F-43m LiZnP(110) on C2/m Sb2AsS2(20-1)
functional: r²SCAN+rVV10
work of interfacial separation: 0.531 J m-2
d_min (film–substrate): 2.64 Å
interface dipole: -0.114 eV

I4/m Nb21S8(100) on Fm-3m PaN(100)
functional: r²SCAN+rVV10
work of interfacial separation: 3.34 J m-2
d_min (film–substrate): 2.17 Å
contact potential: 1.10 eV

BaSnS3 (space group Pnma)
functional: r²SCAN+rVV10
volume per atom: 24.4 Å^3/atom

SiO2(100) [P43212] with a rhombohedral Sb2Te3(0001) overlayer
functional: r²SCAN+rVV10
d_min (film–substrate): 2.01 Å
interface dipole: -2.81 eV

rhombohedral CaPdF6(01-12) with an orthorhombic NbB(111) overlayer
functional: r²SCAN+rVV10
d_min (film–substrate): 1.39 Å
interface dipole: -2.56 eV

cubic Si(100) with a cubic YB12(100) overlayer
functional: r²SCAN+rVV10
remark: this method failed a lab check: work of separation
work of interfacial separation: 2.80 J m-2

rhombohedral Bi2Te3(0001) with a hexagonal VP(10-10) overlayer
functional: r²SCAN+rVV10
remark: this method failed a lab check: work of separation
work of interfacial separation: 0.461 J m-2

tetragonal CuInS2(110)/cubic K2SiF6(110) stack
functional: r²SCAN+rVV10 with HSE06 band edges
valence band offset ΔEv (positive if lower in the substrate): 5.04 eV
conduction band offset ΔEc (positive if lower in the substrate): -3.98 eV